Formula; Symmetry; System; Theory; Remark; Result; measured
MgPt3O6; Cmmm; -; RS-DDH; -; "calculated widest DOS gap near the Fermi level EF 1.066 eV; calculated HOMO-LUMO gap 1.066 eV"; -
CrLa3BeS7; P63; neutral S vacancy defect (site 1 of 3), supercell of 24 atoms; DFT (r2SCAN); not the ground state; "calculated widest DOS gap near the Fermi level EF 0.678 eV; calculated HOMO-LUMO gap 0.100 eV"; -
rhombohedral Bi2Se3; R-3m; Gd atom occupying a Bi lattice site, on 1 of 14 sublattice sites; HSE06+D3(BJ); -; "calculated widest DOS gap near the Fermi level EF 1.028 eV; calculated HOMO-LUMO gap 1.028 eV; net spin magnetization integrated over the cell 7 Bohr magnetons; largest on-site spin moment 6.882 Bohr magnetons"; undoped Bi2Se3 (tetradymite, R-3m): band gap = 0.27 eV (298 K)
TlGaF6; R-3; Ge substituting for Tl, 1 in 4; hybrid DFT (HSE06); -; "calculated widest DOS gap near the Fermi level EF 4.428 eV; calculated HOMO-LUMO gap 0.000 eV"; -